DFT results

Within r2SCAN meta-GGA, the TiC(210) surface (space group Fm-3m, No. 225) (15.5 Å slab, with a stepped cut in a cell of 4.33 × 9.68 Å, on one of the slab's two faces, for the Ti atom 1.09 Å below the outermost atom) (remark: may depend on the slab's thickness) is found to have a QTAIM atomic charge of 1.10 e and a shortest Ti-C interatomic distance of 1.937 Å.

Within r2SCAN molecular dynamics, the recoil ejection of O from the surface of initially bare TiN(100), with N replaced by 2 O at 11.2 per nm² (kick along the outward normal to the O atom, which has 2 O-Ti bonds to the surface and lies 0.08 Å below the highest atom, 0.71 nm² cell at 0 K, one trajectory after a recoil of 11.31 eV) is found to have an oxygen height increase Δh at 56.5 fs of 3.56 Å and an oxygen height increase Δh at 72.25 fs of 4.06 Å.

Within r2SCAN+rVV10, the reaction O-GaEt2* + N2H4 → O-GaEt(NHNH2)* + C2H6 (co-reactant's ligand exchange; following O-H* + GaEt3 → O-GaEt2* + C2H6; the grafted Ga is bonded to one O and one OH of the surface) on (101) surface of α-cristobalite SiO$_2$ with 4.9 Q³ silanols per nm² (1.63 nm² cell) is found to have a newly formed Ga–N bond distance in the final state of 1.92 Å and a newly formed H–O bond distance in the final state of 1.07 Å.

Within HSE06 hybrid DFT, substitutional Zr on the La site adjacent to a native O interstitial in A-type La$_2$O$_3$ (charge +2, spin 1/2, about C1 symmetry) is found to have a net unpaired spin on all lanthanum atoms combined of -0.01 electrons, a net unpaired spin on all oxygen atoms combined of 1.02 electrons and a net unpaired spin on all zirconium atoms combined of -0.01 electrons.

the aqueous cleavage of the Si-As bond of SiH2(OH)-AsH2 (a cluster model of arsenic-doped silicon) by acid hydrolysis with H3O⁺ (3 further explicit waters, etchant at 1 mol/L, associative path) was studied in ωB97M-V/SMD//B3LYP-D4 (remark: this method missed its lab check; probably too high, as the hydronium must stay beside the bond), where its gas-phase electronic term ΔE‡_gas of the Gibbs energy of activation at 25 °C equals 4.2 kJ/mol, its continuum solvation contribution to the Gibbs energy of activation at 25 °C equals 28.4 kJ/mol, its ΔZPE term of the free-energy barrier ΔG‡ at 25 °C equals -0.3 kJ/mol, its thermal enthalpy contribution to ΔG‡ at 25 °C equals -3.7 kJ/mol and its ΔG‡ − ΔH‡ at 25 °C (entropic term, −TΔS‡) equals 59.3 kJ/mol.

Within ωB97X-D3(BJ), gaseous WH2(O)F2 is found to have a magnitude of the dipole moment of 0.50 D.

the Ru(0001)/double-layer graphene coincidence interface containing B (one solute atom per 0.82 nm², matched at 13:16 surface cells, rotated by 13.9°, graphene strained by -1% and -1%) was studied in r2SCAN+rVV10 (remark: not checked against measurements; an idealized interface, with no sites tried inside the graphene), where its E$_{seg}$ at the most stable segregation site, relative to an interstitial site in bulk Ru (negative if bound) equals -0.75 eV.

Within r2SCAN ΔSCF on r2SCAN+rVV10 geometries, a Mo atom (in MoO2; bonded to 2 O, and to 3 O of the surface) of the adsorbed product of the step O-H* + O-MoO2Cl* → (O)2MoO2* + HCl (earlier: MoO2Cl2 binds at O-H and loses Cl as HCl) on hydroxylated monoclinic HfO$_2$(001) surface (7.6 bridging OH/nm²) (coverage 0.95 per nm²) (remark: not checked against measurements; the product may have lower forms; less sure for a transition metal in a compound) is found to have an initial-state term of the Mo 3d5/2 BE shift against Mo with bonds to 2 O and 2 Cl in MoO$_2$Cl$_2$ vapour of -0.52 eV.

the transition state for O diffusion into Pd(111) (the most weakly bound atom of an adsorbed layer of 5.0 O atoms/nm² (3 per cell), with the others left on the surface, between its most stable site on the surface and that up to 2.15 Å deep) was studied in rev-vdW-DF2, where its maximum displacement d$_{max}$ of any host atom in response to all O in the supercell equals 0.93 Å and its elastic energy stored in the cell's host lattice by all its oxygen atoms equals 1.37 eV.

Substitutional Zn on the Al site adjacent to an Al monovacancy in AlN (net spin 2 μB at charge -2 and 1 μB at charge -3, in a metastable form at charge -3) was studied in DD-r2SCAN (remark: the pair isn't bound at some charges; such values missed their lab check), where its vertical PL energy, conduction band electron captured by the defect at q = -2 equals 2.27 eV, its vertical photoionization energy for electron emission from charge state -3 equals 3.91 eV, its classical (Franck-Condon) emission energy for radiative hole capture at charge -3 equals 2.73 eV and its vertical excitation energy from the VBM to the defect level, initial charge state -2 equals 4.38 eV.

A Zn atom (neighbours O at 1.94, 2.01 and 2.04 Å; H at 1.66 Å; nearest metal Zn at 2.73 Å; 1.66 Å from the defect) at an O vacancy holding two H (charge 0; as two H on metals; the missing O was bonded to 4 Zn; nearest metals Zn at 1.9 Å, Zn at 1.9 Å, Zn at 2.3 Å, Zn at 2.4 Å and Zn at 3.1 Å) in amorphous indium zinc oxide with an atomic In:Zn ratio of 1:5 was studied in r2SCAN meta-GGA (remark: not checked against measurements; a learned potential made the glass; with the core hole its sign may differ), where its initial-state contribution to the Zn 1s binding energy shift from the average over Zn atoms in the defect-free film equals 0.76 eV and its initial-state zinc 1s core-electron binding energy minus that of the same atom without the defect equals 0.92 eV.

CH$_3$CH$_2$I(ads) → CH$_3$CHI(ads) + H(ads) on Ru(0001) with 1.3 nm⁻² of preadsorbed hexafluoroacetylacetonate (1.59 nm² cell, hfac: hexafluoroacetylacetonate) was studied in rev-vdW-DF2 (remark: not checked against measurements), where its reaction energy with each species adsorbed separately equals -0.23 eV.

Interstitial Mo in cubic BAs (space group F-43m) (neutral) was studied in HSE06 (partly with r2SCAN force constants) + T-matrix (remark: not checked against measurements; from a small supercell, whose images affect the defect strongly), where its minimum resonant phonon-scattering frequency, sharp or broad, from the phase shifts δ(ω) equals 3.0 THz.

A surface Rh atom (bonded to H and 9 Rh; level with the adsorbate-free surface's top heavy atom) beside the adsorbed product of the step SiH2Cl* → SiH2* + Cl* (earlier: SiH2Cl2 dissociates at its bond to Cl) on Rh(111) (clean surface) (coverage 1.01 per nm²) was studied in RPBE ΔSCF on r2SCAN+rVV10 geometries (remark: its lab check passed, but had no case like this; the product may have lower forms), where its BE(Rh 3d5/2) relative to the Fermi edge with single-line experimental calibration equals 306.65 eV and its Rh 3d5/2 chemical shift referenced to the substrate's own Rh 3d5/2 line equals -0.57 eV.

Within HSE06 (relaxed in HSE06) + transition-state theory with r2SCAN prefactors, V_O in a-In-Ga-Zn-O (In:Ga:Zn = 2:1:2) (mean over samples) (remark: a learned potential made the glass; not checked against measurements) is found to have a trap-limited defect diffusivity at 100 °C as log10(D in cm²/s), E$_F$ at the CBM, trapping in charge state 0 of -20.9.

SiH$_2$OCH$_3$ adsorbed on the Si-terminated HfSi(210) surface (b < c < a) was studied in RPBE//rev-vdW-DF2 (remark: the same calculation in rev-vdW-DF2 missed its lab check), where its formation energy relative to CH$_4$(g), H$_2$O(g), SiH$_4$(g) and H$_2$(g) equals 0.15 eV.